Calculated properties

Within PET-MAD-S 1.6 (machine-learned potential), scheelite-type LuO₄V in I4₁/a (+3% [110] uniaxial strain, lateral dimensions fixed) is found to have an energy relative to the unstrained cell of 7.801 meV/atom and a uniaxial stress, positive in tension of 7.151 GPa. Co₄Fe₃Pd in Pm (+0.75% biaxial strain parallel to (001)) was studied in PET-OMat-S (machine-learned potential), where its energy relative to the unstrained cell equals 0.516 meV/atom and its mean in-plane stress, positive in tension equals 0.903 GPa. LaNiSb in P6₃/mmc (+3.6% biaxial strain parallel to (10-10)) was studied in PET-OMat-S (machine-learned potential), where its energy relative to the unstrained cell equals 18.79 meV/atom and its mean in-plane stress, positive in tension equals 3.287 GPa. Cl₂Rb in I4/mmm (-1.5% biaxial strain parallel to (110)) was studied in PET-MAD-S 1.6 (machine-learned potential), where its energy relative to the unstrained cell equals 1.382 meV/atom and its mean in-plane stress, positive in tension equals -0.447 GPa.